First-principles data

With HSE06, we obtain for the yttrium titanium nitride YTi2N3 [I4/mmm] (at a pressure of 1.5 GPa) a V/N of 11.0 Å3/atom.
With WC, we obtain for the Ag-Y-Al compound AgYAl [P63/mmc] a density of states within about 0.2 eV of the Fermi energy of 0.628 states/eV per atom.
Calculations on GaAl4P5 [I-4m2] with LDA (remark: doubtful) yield a conduction-band effective mass of 0.32 m0.
With PET-OMat-S (machine-learned potential), we obtain for the manganese gallium carbide Mn2GaC [C2/m] a bulk elastic modulus of 148 GPa.
Calculations on MgCd2S2Te [P3m1] (at a pressure of 1.5 GPa) with evGW@r2SCAN yield a theoretical E_g of 1.39 eV.
Calculations on ordered Mg0.5Zn1.5OS [Pmm2] with HSE06 yield a V/N of 13.6 Å3/atom.
With rVV10, we obtain for the titanium tin selenide TiSnSe4 [C2/m] a shortest center-to-vertex distance in the Sn coordination polyhedron of 2.762 Å and a longest Sn bond length in the first coordination shell of 2.814 Å.
Calculations on ordered Ta0.5Nb0.5W0.5Mo1.5 [Pm] with PET-OMat-S (machine-learned potential) (remark: without LO-TO splitting) yield a highest Γ-point phonon frequency of 259 cm^-1.
With PET-OMat-S (machine-learned potential), we obtain for B2NP [Pmn21] (at 6 GPa) a V/N of 8.4 Å3/atom.
Calculations on chalcopyrite zinc silicon arsenide [I-42d] (at a pressure of 2 GPa) with r2SCAN yield a static dielectric constant κ of 12.3.
Calculations on Ti2SSeTe2 [P3m1] with rVV10 yield a ΔH_f of -0.95 eV per atom.
With PET-OMat-S (machine-learned potential), we obtain for the iron gallium silicide FeGa2Si [P63/mmc] (remark: doubtful: the cell is unstable against strain in DFT) a C44 of 37.73 GPa, a VRH Poisson's ratio of 0.371, a longitudinal sound speed in the polycrystalline material of 4.973 km s⁻¹, a transverse wave speed c_T in a polycrystalline solid of 2.249 km s⁻¹ and a Debye temperature from elastic constants of 314.1 K.
With PET-OMat-S+D3(BJ) (machine-learned potential), we obtain for scandium dioxide [C2/m] ([100] axis strained uniaxially by -1.5%) (remark: without LO-TO splitting) a highest Γ-point phonon frequency of 931 cm^-1.
With TPSS, we obtain for MoGeO2 [C2/m] (-3% biaxial strain parallel to (010), zero out-of-plane strain) a density of states within about 0.2 eV of the Fermi energy of 0.319 states/eV per atom and a Fermi-surface average of v_F of 6.467 10⁵ m/s.
Calculations on the barium iron ruthenium oxide BaFeRuO6 [P312] with LAK yield a theoretical E_g of 0.44 eV.
With LDA, we obtain for the yttrium gold silicide YAu2Si2 [I4/mmm] a minimum optical phonon frequency ω_min at the Γ point (imaginary modes negative) of 59.48 cm^-1.